| Formula | Symmetry | System | Method | Remark | A_iso(¹¹⁵In) [MHz] | ¹¹⁵In dipolar hyperfine coupling T (A∥ = A_iso + 2T) [MHz] |
|---|---|---|---|---|---|---|
| bixbyite In2O3 | - | Co-on-In substitution, charge 0, spin 2, on the In site with 6 O at a mean 2.18 Å, about S6 symmetry, nucleus: In with 6 O at 2.17 to 2.19 Å, 5.07 Å from the atom with the most spin, mean of 6 alike | PBEsol on HSE06 geometries | the isotropic part lacks core polarization | -1.84 | 0.10 |
| InGaZnO4 | P2/m | P on O's site, Ga and Zn ordered in rows, charge 0, spin 1/2, on the O site with 2 Ga and 2 Zn at a mean 2.03 Å, about Cs symmetry, nucleus: In with 6 O at 2.13 to 2.24 Å, 3.44 Å from the atom with the most spin | r²SCAN on HSE06 geometries | this charge is never the stable one; the isotropic part lacks core polarization | -33.3 | -0.16 |
| zinc-blende InP | F-43m, cubic | In-site vacancy, charge -2, spin 1/2, about C3v symmetry, nucleus: In with 4 P at 2.51 to 2.59 Å, 4.9 Å from the atom with the most spin, mean of 6 alike | r²SCAN on HSE06 geometries | the isotropic part lacks core polarization; in a test radical the isotropic part was over 25% off the all-electron value | -9.64 | 0.24 |